## antiparallel bilayer SnS<sub>2</sub> halfway between the AbC AcB and AbC BaC stackings, anion sites in capitals, lowest plane first, at a biaxial strain of -4%
rev-vdW-DF2 results
remark: not checked against measurements; sensitive to the choice of valence shells
energy measured from that of the AbC AcB stacking sequence: 14.63 meV per unit cell
d<sub>int</sub> (distance between the layers' facing atomic planes): 3.133 Å